Simulation summary

We ran PET-OMat-S (machine-learned potential) on orthorhombic Ca2SnGe [#38] and found that its heat of formation is -0.6 eV per atom.
We ran HSE06 on a (11-20)-oriented surface of rhombohedral PbCdSeTe [#160] (6.5 Å thick) and found that its ionization energy is 5.4 eV.